{"compound": "NiAuZn3", "space_group": "P21/m", "method": "DFT-HSE06", "remark": "doubtful: it includes the strain energy of another functional's geometry", "formation energy per atom [eV per atom]": -0.18}